Formula & Symmetry & Case & Theory & Atoms-in-molecules (AIM) charge of one gallium atom 5.5 Å from the defect's center [e] \\
\hline
zinc-blende gallium arsenide & #216 & interstitial lithium atom next to a silicon substitutional on arsenic, q = 0 & r2SCAN & 0.68 \\